Simulation summary

When a substitutional Sb at the Ge dangling-bond position (2 Ge + 1 O back bonds) near HfO₂/Ge(001) (0.3 Å into the Ge from interface 2, the lower (001) face of Ge against HfO2) is calculated with HISS (remark: one site in one model; one charge is only metastable; includes a wider rearrangement of the stack; the same calculation in HSE06 missed its lab check), the trap energy E_T − E_V for the -1/-2 transition, referenced to the Ge valence band is 1.23 eV.
We ran HSE06 hybrid DFT on an O vacancy near the interface of Al2O3 on Ge(001) (6.0 Å into the amorphous Al2O3 from interface 2, the lower (001) face of Ge against Al2O3, at a site bonded to 3 Al) (remark: one site in one model; one charge is only metastable; not converged with the cell's size; this method missed its lab check) and found that its trap energy E_T − E_V for the +1/0 transition, referenced to the Ge valence band is 1.45 eV, its E_CBM(Ge) − ε(+1/0) is -0.79 eV, its E_t − E_v (+1/0), a-Al₂O₃ is 3.72 eV and its energy from the +1/0 transition level up to the amorphous Al₂O₃ CBM is 1.72 eV.
We ran HSE06 hybrid DFT on an F-decorated regular Ge-Ge bond near the GeO₂/Ge(001) interface (1.1 Å into the Ge from interface 1) (remark: one site in one model; a metastable level; this method missed its lab check) and found that its trap energy E_T − E_V for the +1/0 transition, referenced to the Ge valence band is 0.52 eV and its trap energy E_T − E_V for the 0/-1 transition, referenced to the Ge valence band is 0.07 eV.